Simulation summary

With ωB97M-V//ωB97X-D3(BJ), we obtain for gaseous S(OtBu)2 (name: bis(tert-butoxo)sulfur) a S 3p weight in the hole orbital created by vertical ionization of 73 %, an O 2p weight in the hole orbital created by vertical ionization of 16 %, a C 2p weight in the hole orbital created by vertical ionization of 6 % and an RMS radius of the orbital vacated by vertical ionization of 1.6 Å.